At the PET-OMat-S (machine-learned potential) level, WTa2Pt in #123 shows an isotropic shear modulus μ (Hill approximation) of 77.93 GPa, a Hill-averaged Young's modulus of 210.6 GPa, a c11 of 338.9 GPa, a c12 of 154.6 GPa, a c13 of 207.0 GPa and a c33 of 308.5 GPa.
At the PET-OMAD-S (machine-learned potential) level, half-Heusler ScPdSb in F-43m shows an isotropic shear modulus μ (Hill approximation) of 44.13 GPa, a Hill-averaged Young's modulus of 115.6 GPa, a c11 of 145.9 GPa, a c12 of 78.76 GPa, a c44 of 52.98 GPa and a Voigt-Reuss-Hill Poisson ratio ν_VRH of 0.310.
At the PET-OMAD-S (machine-learned potential) level, L12 YPt3 in #221 shows an isotropic shear modulus μ (Hill approximation) of 77.80 GPa, a Hill-averaged Young's modulus of 203.7 GPa, a c11 of 256.9 GPa, a c12 of 138.2 GPa, a c44 of 93.25 GPa and a Voigt-Reuss-Hill Poisson ratio ν_VRH of 0.309.
At the PBEsol level, Ba2HfO4 in #139 shows an isotropic shear modulus μ (Hill approximation) of 62.37 GPa, a Hill-averaged Young's modulus of 160.1 GPa, a c11 of 251.3 GPa, a c12 of 59.34 GPa and a c13 of 70.63 GPa.
At the MACE-MPA-0+D3(BJ) (machine-learned potential) level, GaBPSb in #156 shows an isotropic shear modulus μ (Hill approximation) of 40.16 GPa, a Hill-averaged Young's modulus of 103.5 GPa, a c11 of 152.4 GPa, a c12 of 68.15 GPa, a c13 of 34.94 GPa and a c33 of 155.4 GPa.
At the PET-OMAD-S (machine-learned potential) level, TaNb3Ru4Sb4 in P-43m shows an isotropic shear modulus μ (Hill approximation) of 60.64 GPa, a Hill-averaged Young's modulus of 162.8 GPa, an ω_max(Γ) of the simulation cell of 234.1 cm^-1, a mixing enthalpy with respect to F-43m TaRuSb and F-43m NbRuSb of -1.171 meV/atom, a Voigt-Reuss-Hill Poisson ratio ν_VRH of 0.343 and a speed of sound (longitudinal, polycrystalline) of 5.091 km/s.
According to PET-OMAD-S (machine-learned potential), PtCuAl in #44 has an isotropic shear modulus μ (Hill approximation) of 60.93 GPa, a Hill-averaged Young's modulus of 163.6 GPa, a Voigt-Reuss-Hill Poisson ratio ν_VRH of 0.343, a speed of sound (longitudinal, polycrystalline) of 4.638 km/s, a polycrystalline transverse sound velocity of 2.269 km/s and a Debye characteristic temperature from elastic data of 319.8 K.
According to PET-OMAD-S (machine-learned potential), Sc3GaN4 in I4/mmm has an isotropic shear modulus μ (Hill approximation) of 146.7 GPa, a Hill-averaged Young's modulus of 353.6 GPa, a c11 of 373.4 GPa, a c12 of 94.85 GPa, a c13 of 122.3 GPa and a c33 of 377.4 GPa.
According to PET-OMAD-S (machine-learned potential), MgPbSnSe3 in P3m1 has an isotropic shear modulus μ (Hill approximation) of 25.23 GPa, a Hill-averaged Young's modulus of 65.29 GPa, a c11 of 80.34 GPa, a c12 of 31.20 GPa, a c13 of 43.28 GPa and a c33 of 80.36 GPa.
According to PBEsol, diamond-cubic Ge in Fd-3m (at 3 GPa) has an isotropic shear modulus μ (Hill approximation) of 51.10 GPa, a Hill-averaged Young's modulus of 126.8 GPa, a c11 of 130.5 GPa, a c12 of 57.15 GPa and a c44 of 63.80 GPa. Experimentally, Ge (Fd-3m) at ambient pressure has a shear modulus of 54.8 GPa, a Young's modulus of 128 GPa, a C11 of 129.2 GPa (single crystal, 293 K, ultrasonic) and a C44 of 67 GPa (single crystal, 293 K, ultrasonic). Experimentally, Ge (diamond, Fd-3m) at ambient pressure has a C12 of 47.9 GPa (single crystal).
At the PBEsol level, rock-salt SrS in Fm-3m shows an isotropic shear modulus μ (Hill approximation) of 34.62 GPa, a Hill-averaged Young's modulus of 85.38 GPa, a c11 of 123.2 GPa, a c12 of 18.36 GPa and a c44 of 26.08 GPa.
According to PBEsol, YPtAs in #216 has an isotropic shear modulus μ (Hill approximation) of 37.71 GPa, a Hill-averaged Young's modulus of 101.8 GPa, a c11 of 163.0 GPa, a c12 of 88.83 GPa, a c44 of 38.13 GPa and a Voigt-Reuss-Hill Poisson ratio ν_VRH of 0.350.